Li2SSnTe3Zn (Cm)
functional: r2SCAN
ΔE_f: -0.75 eV per atom

ordered LaZnAl0.5Ga0.5 (Cm)
functional: r2SCAN
ΔE_f: -0.54 eV per atom

Li2Ba2ZrS5 (C2/m)
functional: WC
ΔE_f: -1.91 eV per atom

B3CMn8 (P422)
functional: MACE-MPA-0 (machine-learned potential)
ΔE_f: -0.34 eV per atom